{"compound": "barium cadmium sulfide BaCd₂S₃", "space_group": "Cmmm", "method": "DFT (PBEsol)", "remark": "doubtful", "electronic density of states near the Fermi level (within about 0.2 eV) [states/eV per atom]": 0.109}
{"compound": "CrMoB8", "space_group": "C2/m", "method": "RPBE", "electronic density of states near the Fermi level (within about 0.2 eV) [states/eV per atom]": 0.105}